Computed values

Calculations on Co5Ni (Cmmm) (+1.6% uniaxial strain along [100]) with r²SCAN yield a density of states within about 0.2 eV of the Fermi level of 0.873 states/eV per atom, a spin polarisation near the Fermi level of -70.39 %, a largest spin moment on one atom of 1.966 μB, an energy relative to the unstrained cell of 1.236 meV/atom and a uniaxial stress, positive in tension of 1.886 GPa.